Computed values

Q: What does mBEEF give for Bi2O2Te (bismuth oxytelluride) [I4/mmm, tetragonal]?
A: The density of states within about 0.4 eV of the Fermi energy is 0.054 states/eV per atom.

Task: estimate the DFT-r2SCAN result for BaAuZn2Ge [I4mm].
Answer: density of states within about 0.4 eV of the Fermi energy 0.359 states/eV per atom

Task: estimate the r²SCAN+SOC result for Ni substituting for Ru (Ni_Ru) (site 3 of 3) in Al7 Rh1 Ru6 [P4/mmm, tetragonal] (8.33% Ni substitution).
Answer: density of states within about 0.4 eV of the Fermi energy 0.578 states/eV per atom

Q: What does BEEF-vdW give for Zn substituting for Al (Zn_Al) (site 1 of 2) in Al4 Cu2 Ni1 Ru1 [Amm2, orthorhombic] (substitution level 1/16)?
A: The density of states within about 0.4 eV of the Fermi energy is 0.313 states/eV per atom.

Task: estimate the DFT-HSE06 result for neutral Al on the Hf site (Al_Hf) in Al3 Hf2 Zr2 [Cmmm, orthorhombic] (28 atoms per supercell).
Answer: density of states within about 0.4 eV of the Fermi energy 0.455 states/eV per atom

Q: What does DFT (LDA) give for Hf1 V4 Zr1 [F-43m, cubic]?
A: The density of states within about 0.4 eV of the Fermi energy is 1.888 states/eV per atom.

Q: What does OFR2 give for neutral Ru on the Pt site (Ru_Pt) (site 3 of 3) in Pt5 Ru1 Ti2 [Pbam, orthorhombic] (32 atoms per supercell)?
A: The density of states within about 0.4 eV of the Fermi energy is 0.550 states/eV per atom.

Task: estimate the DFT-PBEsol result for neutral Ga on the Ti site (Ga_Ti) in Ga1 Ti3 [Pm-3n, cubic] (32 atoms per supercell).
Answer: density of states within about 0.4 eV of the Fermi energy 1.226 states/eV per atom

Task: estimate the DFT-PBEsol result for alpha-TiPt.
Answer: density of states within about 0.4 eV of the Fermi energy 1.009 states/eV per atom

Q: What does DFT-PBEsol give for Sc2AgGa [P4/mmm]?
A: The density of states within about 0.4 eV of the Fermi energy is 0.764 states/eV per atom.

Task: estimate the DFT-PBEsol result for NbMo3N4 [P3m1].
Answer: density of states within about 0.4 eV of the Fermi energy 0.361 states/eV per atom, GH 229.6 GPa, Young's modulus E in the Hill approximation 570.4 GPa, elastic tensor component C11 624.0 GPa, elastic tensor component C12 215.9 GPa and elastic tensor component C13 216.0 GPa

Task: estimate the DFT-PBEsol result for Ba substituting for Nb (Ba_Nb) in rock-salt columbium carbide (substitution level 1/16).
Answer: density of states within about 0.4 eV of the Fermi energy 0.367 states/eV per atom

Task: estimate the r²SCAN+D3(BJ) result for Bi substituting for Pt (site 1 of 2) in TiPt4Se10 [P-3m1] (1 in 12).
Answer: density of states within about 0.4 eV of the Fermi energy 0.243 states/eV per atom

Task: estimate the DFT-HSE06 result for neutral interstitial O (O_i) in Cu1 Rh1 V6 [Pm-3, cubic] (32 atoms per supercell).
Answer: density of states within about 0.4 eV of the Fermi energy 0.683 states/eV per atom

Q: What does rev-vdW-DF2 give for a neutral Mg vacancy (next to 2 Cu and 10 Mg) in Mg14NbCu [P-6m2] (48-atom cell)?
A: The density of states within about 0.4 eV of the Fermi energy is 0.411 states/eV per atom.

Task: estimate the DFT-PBEsol result for neutral interstitial C (C_i) in Ga1 In2 Mg6 [P-62m, hexagonal] (27 atoms per supercell) (remark: doubtful).
Answer: density of states within about 0.4 eV of the Fermi energy 0.361 states/eV per atom